Simulation summary

compound & case & functional & remark & result \\
\hline
surface-fluorinated ($\bar{1}$11)-oriented monoclinic HfO$_{2}$ (fluorine areal density 18.3 nm⁻²) & S atom (bonded to H and C, and to Hf of the surface) of intact adsorbed MeSH, coverage 0.76 per nm² & PBEsol ΔSCF on r²SCAN+rVV10 geometries & not checked against measurements; the surface is metastable, as it has a lower form; a bond of the surface opens & core-level S 2p3/2 binding-energy shift (relative to S bonded to H and C in gaseous MeSH) 0.50 eV \\
Co(0001) (clean surface) & S atom (bonded to H and C, and to 2 Co of the surface) of intact adsorbed BuSH, coverage 1.19 per nm² & r²SCAN ΔSCF on r²SCAN+rVV10 geometries & not checked against measurements; at best metastable, as a reacted form is lower & core-level S 2p3/2 binding-energy shift (relative to S bonded to H and C in gaseous BuSH, after adding the adsorbate-free surface's work function) -0.20 eV; initial-state part of the S 2p3/2 shift (relative to S bonded to H and C in gaseous BuSH, after adding the adsorbate-free surface's work function) 3.01 eV; final-state (screening) part of the S 2p3/2 shift (relative to S bonded to H and C in gaseous BuSH, after adding the adsorbate-free surface's work function) -3.21 eV \\
clean α-Al$_{2}$O$_{3}$(1$\bar{1}$02) & S atom (in C2H5S; bonded to C, and to Al of the surface; accepting an H bond from O) of reacted EtSH (split into C2H5S (on Al) and H (on O)), coverage 0.82 per nm² & HSE06 ΔSCF on r²SCAN+rVV10 geometries & not checked against measurements; other products may be lower & S 2p3/2 XPS chemical shift with respect to gaseous ethanethiol (S bonded to H and C) -2.54 eV \\
Si(111)-2×2 with adatoms plus rest atoms, clean & S atom (in C2H5S; bonded to C, and to Si of the surface) of reacted EtSH (split into C2H5S (on Si) and H (on Si)), coverage 0.65 per nm² & HSE06 ΔSCF on r²SCAN+rVV10 geometries & not checked against measurements; the real surface's full reconstruction is left out; other products may be lower & S 2p3/2 XPS chemical shift with respect to gaseous ethanethiol (S bonded to H and C) -2.47 eV \\
Ir(111), with a quarter layer of O in fcc hollows (2×2) & S atom (in OS; bonded to O, and to O and Ir of the surface) of reacted SOCl2 (split into ClOS (on Ir and O) and Cl (on Ir)), coverage 0.98 per nm² & r²SCAN ΔSCF on r²SCAN+rVV10 geometries & not checked against measurements; other products may be lower & work-function-corrected S 2p3/2 binding-energy shift (φ of the adsorbate-free surface added) relative to S coordinated by O and 2 Cl in the free SOCl$_{2}$ molecule -3.31 eV; initial-state part of the S 2p3/2 shift (relative to S bonded to O and 2 Cl in gaseous SOCl2, after adding the adsorbate-free surface's work function) 0.39 eV; final-state (screening) part of the S 2p3/2 shift (relative to S bonded to O and 2 Cl in gaseous SOCl2, after adding the adsorbate-free surface's work function) -3.70 eV \\
α-cristobalite SiO2(101) with 2.4 OSiMe3 and 2.4 OH per nm² & S atom (bonded to C and Si of the surface) of reacted atomic S (turned into CH3S (with CH3 from the slab, on Si)), coverage 0.61 per nm² & r²SCAN ΔSCF on r²SCAN+rVV10 geometries & not checked against measurements; one of several forms of this termination; other products may be lower & S 2p3/2 chemical shift referenced to the sulfur atom bonded to 2 H in the free H$_{2}$S molecule -3.00 eV; initial-state S 2p3/2 chemical shift referenced to S bonded to 2 H atoms in the free H$_{2}$S molecule -1.08 eV; electronic relaxation part of the sulfur 2p3/2 XPS shift, referenced to S attached to 2 H in H$_{2}$S vapour -1.92 eV \\